First-principles data

[r2SCAN] YCuZn (Pnma): atomic volume = 18.5 Å³/atom
[r²SCAN+U] KTi₂F₆ (P1̄): atomic volume = 14.9 Å³/atom